When NiTiO3 [R3c] is calculated with HSE06, on the structure from r2SCAN, of the electrons alone, at long wavelengths, the real part of the refractive index is 2.289 and the birefringence Δn is 0.136.

When SnInAsSe [R3m, No. 160] is calculated with HSE06, the net magnetic moment μ is 0.00 μ_B/atom.

When InLiSb4 [Pnma, No. 62] (temperature: 600, bands: hse06, carriers: electrons, doping: 19) is calculated with strained cells' levels (r2SCAN, without spin-orbit coupling), the deformation potential Ξ of the conduction band is 3.4 eV.

When Sn3Ge [Pmc21, No. 26] (temperature: 300, bands: hse06, doping: 20) is calculated with Boltzmann transport at a constant relaxation time (r2SCAN's bands fitted to HSE06's, with spin-orbit coupling), the thermopower at 300 K for electron doping of 10²⁰ cm⁻³ within the constant scattering time approximation is -47 μV K⁻¹, the transport effective mass of electrons for n = 10²⁰ cm⁻³ at 300 K is 0.15 m0, the n-type Nv*K* at 300 K and a carrier density of 10²⁰ cm⁻³ is 3.5, the S (p-type, 10²⁰ cm⁻³, 300 K, constant τ) is 42 μV K⁻¹, the p-type conductivity mass at 300 K and a doping level of 10²⁰ cm⁻³ is 0.38 m0 and the Fermi surface complexity factor at 300 K for a hole concentration of 10²⁰ cm⁻³ is 0.8.

When Be2Ti4C5 [P-3m1, No. 164] is calculated with r²SCAN, the ω_log is 51.9 meV and the electron–phonon coupling constant times mean square phonon energy in r2SCAN is 766 meV².

When InCd [Pm-3m, No. 221] is calculated with PBEsol, the formation energy is 0.07 eV atom⁻¹.

When Sr2Rh3Ir2B4 [Fmmm] is calculated with r²SCAN, the mean atomic volume is 14.3 Å^3/atom.

When K2TeSe [P31m] is calculated with r2SCAN with independent particles and HSE06's gap, where absorption reaches 1 per μm (remark: by direct transitions alone, 2.25 eV above the indirect gap), the E(α = 1 μm⁻¹) is 3.38 eV.

We ran HSE06 on VCuK2Se2S2 [C2, No. 5] and found that its theoretical smallest direct band-gap energy Eg,dir is 2.14 eV.

When Li7Mn4As6 [Pmm2] is calculated with r²SCAN, the mean atomic volume is 18.8 Å^3/atom.

We ran an optimally tuned hybrid with spin-orbit coupling on AgNbO3 (silver niobium oxide) [Pmc21, No. 26] and found that its theoretical VBM–CBM gap is 4.27 eV. In experiments on AgNbO3 (phase not stated), the band gap is 2.86 eV.

When DyNaF4 [Pnma, No. 62] is calculated with r²SCAN, the mean atomic volume is 12.1 Å^3/atom.